- CaAlPaO₅ (space group #15): r2SCAN electrons per atom (filled shells, O 2p) 4.9, band centre from the valence band top (filled shells, O 2p) -1.82 eV
- Ca₂Mg₃Ga (space group #8): r2SCAN electrons per atom (filled shells, Ga 4s) 1.7, band centre from the Fermi level (filled shells, Ga 4s) -5.97 eV, electrons per atom (filled shells, Ga 4p) 3.8, band centre from the Fermi level (filled shells, Ga 4p) -1.58 eV
- Mg₅Pd₆P (space group #65): r2SCAN electrons per atom (filled shells, Pd 4d) 9.6, band centre from the Fermi level (filled shells, Pd 4d) -3.33 eV, electrons per atom (filled shells, P 3p) 3.9, band centre from the Fermi level (filled shells, P 3p) -4.48 eV
- Mg₂RuIn (space group #44): r2SCAN electrons per atom (filled shells, Ru 4d) 7.9, band centre from the Fermi level (filled shells, Ru 4d) -1.73 eV, electrons per atom (filled shells, In 5s) 1.4, band centre from the Fermi level (filled shells, In 5s) -6.31 eV, electrons per atom (filled shells, In 5p) 3.0, band centre from the Fermi level (filled shells, In 5p) -3.00 eV
- Cs₂PbV₂O₇ (space group #166): r2SCAN electrons per atom (filled shells, V 3d) 3.0, band centre from the valence band top (filled shells, V 3d) -2.96 eV, electrons per atom (filled shells, O 2p) 4.9, band centre from the valence band top (filled shells, O 2p) -1.90 eV
- Cs₃Na₂ScF₉ (space group #164): r2SCAN electrons per atom (filled shells, Cs 5p) 5.9, band centre from the Fermi level (filled shells, Cs 5p) -4.27 eV, electrons per atom (filled shells, Sc 3d) 1.0, band centre from the Fermi level (filled shells, Sc 3d) -1.73 eV, electrons per atom (filled shells, F 2p) 5.7, band centre from the Fermi level (filled shells, F 2p) -1.04 eV
- Na₂AuAs (space group #63): r2SCAN electrons per atom (filled shells, Au 5d) 9.7, band centre from the valence band top (filled shells, Au 5d) -4.19 eV, electrons per atom (filled shells, As 4s) 1.7, band centre from the valence band top (filled shells, As 4s) -10.30 eV, electrons per atom (filled shells, As 4p) 4.4, band centre from the valence band top (filled shells, As 4p) -1.97 eV
- SrVRuAs₂ (space group #119): r2SCAN electrons per atom (filled shells, V 3d) 3.9, band centre from the Fermi level (filled shells, V 3d) -1.91 eV, electrons per atom (filled shells, Ru 4d) 7.5, band centre from the Fermi level (filled shells, Ru 4d) -2.61 eV, electrons per atom (filled shells, As 4s) 1.7, band centre from the Fermi level (filled shells, As 4s) -11.66 eV
- GdAg₂ (space group #139): r2SCAN electrons per atom (filled shells, Gd 5d) 2.4, band centre from the Fermi level (filled shells, Gd 5d) -2.24 eV, electrons per atom (filled shells, Gd 4f) 7.0, band centre from the Fermi level (filled shells, Gd 4f) -5.81 eV, electrons per atom (filled shells, Ag 4d) 9.7, band centre from the Fermi level (filled shells, Ag 4d) -5.15 eV
- Pt₁₂Ga₃Sb (space group #123): r2SCAN electrons per atom (filled shells, Pt 5d) 9.0, band centre from the Fermi level (filled shells, Pt 5d) -3.51 eV, electrons per atom (filled shells, Ga 4s) 1.3, band centre from the Fermi level (filled shells, Ga 4s) -6.87 eV, electrons per atom (filled shells, Ga 4p) 2.1, band centre from the Fermi level (filled shells, Ga 4p) -5.05 eV
- YSc2GaO (space group P4/mmm): r2SCAN electrons per atom (filled shells, Ga 4p) 2.7, band centre from the Fermi level (filled shells, Ga 4p) -2.27 eV, electrons per atom (filled shells, O 2p) 4.9, band centre from the Fermi level (filled shells, O 2p) -7.11 eV
- SrAu3Al4 (space group P4/mmm): r2SCAN electrons per atom (filled shells, Au 5d) 9.6, band centre from the Fermi level (filled shells, Au 5d) -5.62 eV, electrons per atom (filled shells, Al 3p) 2.3, band centre from the Fermi level (filled shells, Al 3p) -3.63 eV